Simulation summary

DFT (PBE) gives TiO2(B) (C2/m, No. 12) an E_form of -3.06 eV atom⁻¹. In experiments on TiO2 (phase not stated), the formation enthalpy is -944.7 kJ/mol (298 K).
PET-MAD-S 1.6 (machine-learned potential) gives a neutral Ag interstitial (Ag_{i}) in AgGaSbCl (R3m, No. 160) (28-atom cell, from the pure elements) a formation energy of 0.84 eV.
DFT (PBEsol) predicts that Sb-site Cd (CdSb) in CuMnSb (I-4m2, No. 119) (1 in 8) has a near-Fermi-level density of states (DOS, window half-width ≈ 0.4 eV) of 0.419 states/eV per atom, a total magnetization of the cell of 0.081 Bohr magnetons and a largest atomic spin magnetic moment of 3.761 Bohr magnetons.
DFT (PBE) predicts that a (111) film of Be2B (about 11 Å thick, with Sc for the outermost Be) has a ⟨dNN⟩ of 2.021 Å, a thickness d from the bottommost to the topmost atom of 10.62 Å and a nearest-neighbor distance between a substituted site and the rest of the film of 2.298 Å.
DFT (PBE) gives a (3 1 1)-oriented surface of face-centered cubic Ru (4.6 Å film) an electron work function of 4.66 eV. Experimentally, Ru (P63/mmc) has a work function of 4.66 eV.
rev-vdW-DF2 predicts that MoReS4 (Pm) has a near-Fermi-level density of states (DOS, window half-width ≈ 0.2 eV) of 0.483 states/eV per atom.
RPBE gives Ti2CN (R-3m, No. 166) a near-Fermi-level density of states (DOS, window half-width ≈ 0.4 eV) of 0.319 states/eV per atom.
DFT (PBEsol) gives a (11-20)-oriented surface of Sn3SSeTe (P3m1, No. 156) (6.4 Å film) a surface energy γ of 0.44 J m⁻².
DFT (PBE) gives the (100) surface of AuPb2Sn2 (Aea2) (13.9 Å film) a near-Fermi-level density of states (DOS, window half-width ≈ 0.2 eV) of 0.500 states/eV per atom.
DFT (PBEsol) gives a (11-20)-oriented surface of Hg4ZnSe5 (R3m, No. 160) (6.4 Å film) a ⟨dNN⟩ of 2.544 Å, a slab thickness d between the centres of the outermost atoms of 4.734 Å and a closest atom–atom distance of 2.387 Å.
PBE+U gives Hg-site Bi (BiHg) in MnHg2S3 (I-4m2, No. 119) (1 in 8) (remark: doubtful) a total magnetization of the cell of 0.037 Bohr magnetons and a largest atomic spin magnetic moment of 4.414 Bohr magnetons.
DFT (r2SCAN) gives neutral antisite Sn on the Se sublattice (SnSe) (site 1 of 2) in SnPb5S4Se2 (P2/m, No. 10) (24-atom cell, from the pure elements) a formation energy of 2.66 eV.